DFT results

ZnTaTiC (R3m, no. 160), (11-20) surface plane, 9.2 Å film; DFT-r2SCAN; electron work function 3.23 eV
MnAu4Ag (P4/mmm), (101) surface, 12.5 Å film; DFT-HSE06 (remark: not the ground state); electron work function 4.59 eV
CuPt₂Co₂ (Imm2, no. 44), (1 1 0) surface plane, 6.4 Å film; DFT-r2SCAN; electron work function 5.16 eV
AgCoLa₂ (P2₁/m, no. 11), (1 1 0) surface plane, 10.3 Å film; DFT-r2SCAN; electron work function 2.85 eV
SnNbHf (I4/mmm, no. 139), (0 0 1) surface plane, 15.2 Å film; vdW-DF-cx; electron work function 3.59 eV
TiVAs (P4/nmm), (100) surface, 5.3 Å film; DFT-PBEsol; electron work function 4.12 eV
Co₂CaAs₂ (P4/nmm, no. 129), (1 0 0) surface plane, 6.1 Å film; DFT-PBEsol; electron work function 3.98 eV
FeMnS₃ (P2₁/m, no. 11), (0 1 0) surface plane, 8.1 Å film; HSEsol (remark: doubtful: this k-mesh is coarse for a metal); electron work function 5.63 eV
Bi₂GaHf₆ (P-62m, no. 189), (10-10) surface plane, 19.7 Å film; DFT-HSE06; electron work function 3.76 eV
SnPd (P6₃/mmc, no. 194), (11-20) surface plane, 8.1 Å film; r2SCAN+SOC; electron work function 4.44 eV
LaY5Al4 (P4/mmm), (110) surface, 7.5 Å film; DFT-PBEsol (remark: doubtful: the cell's symmetry or starting geometry may have kept it from a lower structure); electron work function 3.45 eV
MoNb₂Hf (P4/mmm, no. 123), (1 1 0) surface plane, 4.6 Å film; TM; electron work function 4.39 eV
PtMo₂Ti₃ (P4/mmm, no. 123), (1 1 0) surface plane, 6.7 Å film; HISS; electron work function 4.43 eV
AsSeCl, neutral antisite As on the Se sublattice (As_Se) in a sheet, 36-atom cell; DFT-r2SCAN (remark: doubtful); electron work function 5.65 eV
PdSc, slab cut parallel to the (110) plane, about 9 Å thick, with Hf for the outermost Sc; DFT-PBEsol; electron work function 3.23 eV
Pd₄Sc₂LaMg (R-3m, no. 166), (11-20) surface plane, 11.4 Å film; BEEF-vdW; electron work function 3.75 eV
Ti2PtCuAl2 (P-6m2), (11-20) surface, 6.5 Å film; r2SCAN+SOC; electron work function 4.72 eV
Pd5SnSe2, sheet; HISS (remark: doubtful); electron work function 5.49 eV
La3Ti2N6 (I4/mmm), (101) surface, 11.6 Å film; DFT (LDA); electron work function 4.37 eV
Rh₂TiSi (I4/mmm, no. 139), (1 0 0) surface plane, 7.8 Å film; TM; electron work function 4.31 eV
GaNi₂La₂ (Cmmm, no. 65), (1 0 0) surface plane, 3.9 Å film; DFT-HSE06 (remark: doubtful); electron work function 2.54 eV
RhRu₅Ta₆, slab cut parallel to the (100) plane, about 12 Å thick ({110} on the underlying tetragonal axes), with Co for the outermost Ru; DFT-PBEsol; electron work function 4.26 eV
Pt₆Ge₃Si (Amm2, no. 38), (0 1 0) surface plane, 7.0 Å film; HSE03; electron work function 4.92 eV
AgRh₂Zr₂ (P4/mbm, no. 127), (1 0 0) surface plane, 7.5 Å film; DFT-HSE06; electron work function 3.64 eV
Al₃NiY₃Ge₂ (P-62m, no. 189), (10-10) surface plane, 17.9 Å film; r2SCAN+rVV10; electron work function 3.09 eV
InZn₂La, slab cut parallel to the (001) plane, about 8 Å thick (on the ordered crystal's own axes), with Cd for the outermost In; BEEF-vdW; electron work function 3.88 eV
AlAu₃Pd₄ (I4/mmm, no. 139), (1 0 0) surface plane, 8.2 Å film; DFT-r2SCAN; electron work function 4.97 eV
Ba3In2Bi4, (010) film, about 7 Å thick (on the ordered crystal's own axes), with Tl for the outermost In; DFT-HSE06 (remark: doubtful: this k-mesh is coarse for a metal); electron work function 3.35 eV
Hg₂Rb₄O (C2/m, no. 12), (0 1 0) surface plane, 10.6 Å film; DFT-HSE06; electron work function 1.94 eV
V₂TiC₂, slab cut parallel to the (11-20) plane, about 7 Å thick (on the ordered crystal's own axes), with Zr for the outermost Ti; DFT (LDA) (remark: doubtful); electron work function 3.66 eV
In₂Au₆Pd (C2/m, no. 12), (0 1 0) surface plane, 8.2 Å film; DFT-r2SCAN; electron work function 4.73 eV
Al₄AuSc₅ (P4/mmm, no. 123), (1 1 0) surface plane, 7.1 Å film; DFT-r2SCAN; electron work function 3.98 eV